Computed values

At the LDA (VWN) level, a two-dimensional structure of monoclinic ordered Zr0.5Ti0.5Se2 [P2/m] (layer number N = 1) (remark: doubtful) shows a DOS near EF (about ±0.2 eV) of 0.179 states/eV per atom.

At the PBE+D3(BJ) level, a neutral Hg vacancy in rhombohedral HgSnCO [R3m] (64-atom host supercell) (remark: doubtful: the moment doesn't fit the electron count, so bands are partly filled on this k-mesh) shows a calculated energy of the lowest unoccupied state relative to the highest occupied state of 0.000 eV.

At the PBEsol level, Hf2ZrTiO8 [I-4] shows an a of 4.999 Å, a lattice parameter c of 10.32 Å, a mass density of 8.039 g/cc, a mean nearest-neighbour distance of 1.972 Å and an average distance from Hf to its 4 nearest neighbors of 2.103 Å.

At the PBEsol level, Hg substituting for Al (next to 8 Al and 4 Ga) in orthorhombic ordered Ga0.25Al0.75 [Cmmm] (on 1 of 24 sublattice sites) shows an a of 5.681 Å, a b of 8.167 Å, a lattice parameter c of 2.867 Å, a ⟨d⟩ from the doped site to its 12 NNs of 2.912 Å and an atomic volume change ΔΩ/Ω0 of 1.434 %.

At the HSE06 level, the (010) chalcostibite copper antimony disulfide surface [Pnma] (9.6 Å thick layer) shows an ionization potential of 5.7 eV. In experiments on CuSbS2 (Pnma), the ionisation energy is 4.98 eV (XPS).

According to r2SCAN, WSiC2 [P63mc] has a DOS near EF (about ±0.2 eV) of 0.446 states/eV per atom.

At the HSE06 level, a two-dimensional structure of Si3H (Cl substituted for the outermost H atoms) shows a calculated Eg of 1.6 eV.

According to PBEsol, tetragonal Hf2TiCN2 [I4mm] has a DOS near EF (about ±0.4 eV) of 0.297 states/eV per atom.

According to PBE, a neutral Al vacancy in Ba3Al2Si2 [Immm] (35-atom cell, from the pure elements) (remark: doubtful: it includes the strain energy of another functional's geometry) has a formation enthalpy of 1.4 eV.

According to PBEsol, rhombohedral Pb4SnSe4Te [R3m] has a ΔHf of -0.5 eV atom⁻¹.

According to mBJ, a neutral Ta vacancy in cubic perovskite KTO (35-atom host supercell) has a total magnetic moment per cell of 5 μ_B and a highest spin magnetic moment among all atomic sites of 0.683 μ_B.

At the WC level, Cd substituting for Zn in monoclinic ZnN2H4Se [P21] (on 1 of 4 sublattice sites) (remark: doubtful: it includes the strain energy of another functional's geometry) shows a substitutional energy of 0.4 eV.

According to r²SCAN+rVV10, Sb substituting for Nb in hexagonal NbMoSe2Te2 [P-6m2] (on 1 of 4 sublattice sites) has an a of 3.576 Å, a lattice parameter c of 13.33 Å, a ⟨d⟩ from the doped site to its 6 NNs of 2.772 Å and an atomic volume change ΔΩ/Ω0 of 3.491 %.

At the PBE+D3(BJ) level, Se substituting for P in hexagonal Li3P [P63/mmc] (1 in 6) (remark: doubtful: the moment doesn't fit the electron count, so bands are partly filled on this k-mesh) shows a total magnetic moment per cell of 0.852 μ_B and a highest spin magnetic moment among all atomic sites of 0.015 μ_B.

According to PBEsol, MnNiAs2O6 [R3m] has a shear modulus (VRH average) of 48.59 GPa, a Young's modulus E in the Hill approximation of 126.4 GPa, a c11 of 206.6 GPa, a c12 of 97.08 GPa, a c13 of 59.14 GPa and a c33 of 138.7 GPa.

At the PBE level, Nb substituting for Os in rhombohedral Li2PtOsO6 [R-3] (on 1 of 4 sublattice sites) shows a DOS near EF (about ±0.4 eV) of 0.369 states/eV per atom.

At the SevenNet-0+D3(BJ) (machine-learned potential) level, C substituting for N (site 3 of 8) in monoclinic ordered Ge1.5Si1.5N4 [Pm] (on 1 of 16 sublattice sites) shows a substitutional energy of 3.3 eV.

According to PBE, a neutral Ta vacancy (site 2 of 2) in Ta3NbC4 [P-6m2] (32-atom cell) (remark: doubtful) has a DOS near EF (about ±0.4 eV) of 0.307 states/eV per atom.

According to PBE, orthorhombic ordered Sn0.5Si0.5O2 [C2221] has a calculated Eg of 3.0 eV.

According to MACE-MPA-0 (machine-learned potential), the (11-20) hexagonal Ca4Sb2Se surface [P-6m2] (12.4 Å thick layer) has a surface energy σ of 0.5 J/m2.

At the r2SCAN level, a neutral N vacancy (next to 6 Hf) in Hf2Zr3N5 [C2/m] (30-atom cell) shows a DOS near EF (about ±0.4 eV) of 0.332 states/eV per atom.

At the PBEsol level, a neutral Al vacancy in V6AlSb [Pm-3] (32-atom cell) shows a DOS near EF (about ±0.4 eV) of 1.338 states/eV per atom, a total magnetic moment per cell of 3.867 μ_B and a highest spin magnetic moment among all atomic sites of 0.170 μ_B.

According to PBE, a neutral S vacancy in rhombohedral manganese(II) sulfide [R-3m] (28-atom host supercell) has a calculated widest gap in the density of states around EF of 0.435 eV and a calculated energy of the lowest unoccupied state relative to the highest occupied state of 0.435 eV.

According to PBE+D3, MgCdZn2O4 [I4/mmm] (remark: doubtful: the cell and its end members may not have kept one structure) has an energy relative to the composition-weighted average of MgZnO2 and CdZnO2 in their P4/mmm forms of 19.13 meV per atom.

At the PBE level, Y substituting for Sr in monoclinic strontium chromate [P21/c] (on 1 of 4 sublattice sites) shows a total magnetic moment per cell of 0.999 μ_B and a highest spin magnetic moment among all atomic sites of 0.463 μ_B.

At the rev-vdW-DF2 level, the (110) surface of ScInN2 [P4/mmm] (4.6 Å film) shows a workfunction of 4.1 eV.

At the PBE+D3 level, a two-dimensional structure of trigonal CIPSe [P-31c] (layer number N = 1) (remark: doubtful: it includes the strain energy of another functional's geometry) shows a ΔHf of -0.2 eV atom⁻¹.

At the PBEsol level, triclinic Te4TiGeO12 [P-1] (remark: doubtful) shows an electron effective mass m* of 2.20 m_e.

At the PBE+D3 level, a two-dimensional structure of rhombohedral ordered In0.5Ga0.5S [R3m] (layer number N = 1) (remark: doubtful) shows an ionization potential of 6.2 eV.

At the rigid-ion Morse (force field) level, tetragonal Ba2TiSnO6 [P4/mmm] shows a volume per atom of 13 Å^3/atom.

At the HSE06@PBE level, rhombohedral GaInO3 [R32] shows a calculated Eg of 3.2 eV. Measurements on GaInO3 (β-Ga2O3 type, C2/m) find a band gap of 3.3 eV (approximate).

According to LDA, the neutral B interstitial in CsCl-type MgRh (magnesium-rich, 32 atoms/cell) (remark: doubtful: it includes the strain energy of another functional's geometry) has a formation enthalpy of -0.5 eV.